Calculated properties

an orthorhombic Ba2(PO4)I(0 1 0) slab (No. 57) (against: Si) was studied in band alignment (HSE06, as a correction to r²SCAN+rVV10), where its electron barrier height Φe from silicon calculated with the HSE06 hybrid functional equals 3.06 eV, its HSE06 hole injection barrier from silicon equals 1.11 eV and its lower of the electron and hole barrier heights from silicon calculated with HSE06 equals 1.11 eV.